Formula; Symmetry; Functional; Result
hexagonal Al12Pd7Ba2; P-6; r²SCAN; "mean Bader charge (Ba) 1.15 e; mean Bader charge (Pd) -2.57 e; mean Bader charge (Al) 1.31 e"
trigonal Cu2HfP2; P-3m1; r²SCAN; "mean Bader charge (Hf) 1.89 e; mean Bader charge (Cu) 0.29 e; mean Bader charge (P) -1.23 e"
orthorhombic Pd3Cs2Te4; Fmmm; r2SCAN+rVV10; "mean Bader charge (Cs) 0.77 e; mean Bader charge (Pd) -0.20 e; mean Bader charge (Te) -0.24 e"
monoclinic VK3Cl6; P2_1/c; r2SCAN+U+rVV10; "mean Bader charge (K) 0.86 e; mean Bader charge (V) 1.81 e; mean Bader charge (Cl) -0.73 e"
monoclinic InCu2La8; C2/m; r²SCAN; "mean Bader charge (La) 0.63 e; mean Bader charge (Cu) -1.65 e; mean Bader charge (In) -1.74 e"
orthorhombic Al3RhSc2YSi2; Amm2; r²SCAN; "mean Bader charge (Y) 1.56 e; mean Bader charge (Sc) 1.53 e; mean Bader charge (Rh) -3.68 e; mean Bader charge (Al) 1.35 e; mean Bader charge (Si) -2.49 e"
orthorhombic Ga3RhLa; Cmcm; r²SCAN; "mean Bader charge (La) 1.54 e; mean Bader charge (Rh) -1.03 e; mean Bader charge (Ga) -0.17 e"
tetragonal IrRh4V5; P4/mmm; r²SCAN; "mean Bader charge (V) 1.08 e; mean Bader charge (Rh) -1.05 e; mean Bader charge (Ir) -1.20 e"
orthorhombic In3La2Ge3; Pmmm; r²SCAN; "mean Bader charge (La) 1.32 e; mean Bader charge (In) -0.14 e; mean Bader charge (Ge) -0.74 e"
rhombohedral Zr3N; R-3c; r²SCAN; "mean Bader charge (Zr) 0.66 e; mean Bader charge (N) -1.99 e"
rhombohedral BaCa2As2O8; R-3; r²SCAN; "mean Bader charge (Ba) 1.64 e; mean Bader charge (Ca) 1.65 e; mean Bader charge (As) 2.78 e; mean Bader charge (O) -1.31 e"
tetragonal YLaS2F2; P4mm; r²SCAN; "mean Bader charge (La) 2.07 e; mean Bader charge (Y) 2.19 e; mean Bader charge (S) -1.29 e; mean Bader charge (F) -0.84 e"
monoclinic Pb2Mg3Ba; C2/m; r²SCAN; "mean Bader charge (Ba) 1.27 e; mean Bader charge (Mg) 1.25 e; mean Bader charge (Pb) -2.51 e"
triclinic Nd6Si4S17; P-1; r²SCAN; "mean Bader charge (Nd) 2.02 e; mean Bader charge (Si) 2.71 e; mean Bader charge (S) -1.35 e"
tetragonal Sn4AuCu3Sr2; P-4m2; r²SCAN; "mean Bader charge (Sr) 1.40 e; mean Bader charge (Cu) -0.39 e; mean Bader charge (Au) -1.00 e; mean Bader charge (Sn) -0.16 e"
hexagonal Co6CaP4; P-6m2; r²SCAN; "mean Bader charge (Ca) 1.31 e; mean Bader charge (Co) 0.17 e; mean Bader charge (P) -0.59 e"